First-principles data

Compound & Space group & Functional & Result & measured \\
\hline
AgSrGe & P6̄m2, hexagonal & r2SCAN & density ρ 5.96 g/cc; decomposition energy (negative if stable) 7 meV atom⁻¹; cohesive energy 3.32 eV/atom; electronic DOS g(EF) 0.40 per eV per atom & - \\
PdCuNaBr₆ & R3, rhombohedral & r2SCAN & density ρ 4.57 g/cc; decomposition energy (negative if stable) 51 meV atom⁻¹; cohesive energy 2.55 eV/atom & - \\
PbCs₂O₂F₂ & I4/mmm, tetragonal & r2SCAN+rVV10 & density ρ 6.51 g/cc; decomposition energy (negative if stable) 62 meV atom⁻¹; cohesive energy 3.78 eV/atom; electronic DOS g(EF) 0.16 per eV per atom & - \\
Cs₃PO₃S & Pnma, orthorhombic & r2SCAN & density ρ 4.23 g/cc; decomposition energy (negative if stable) -39 meV atom⁻¹; cohesive energy 4.22 eV/atom & - \\
Ni₁₉O₂₀ & P3̄m1, trigonal & r2SCAN+U & density ρ 6.44 g/cc; decomposition energy (negative if stable) 62 meV atom⁻¹; electronic DOS g(EF) 0.03 per eV per atom & - \\
FeCrO2(OH)2 & P21 & r2SCAN+U & density ρ 4.45 g/cc; decomposition energy (negative if stable) 5 meV atom⁻¹ & - \\
Co₄CaBaO₇ & P1, triclinic & r2SCAN+U & density ρ 4.94 g/cc; decomposition energy (negative if stable) 26 meV atom⁻¹ & - \\
ZrI₃ & Pmmn, orthorhombic & r2SCAN+rVV10 & density ρ 5.11 g/cc; decomposition energy (negative if stable) -57 meV atom⁻¹; cohesive energy 3.70 eV/atom & ZrI3 (hexagonal, P63/mcm): density = 5.18 g/cm³ \\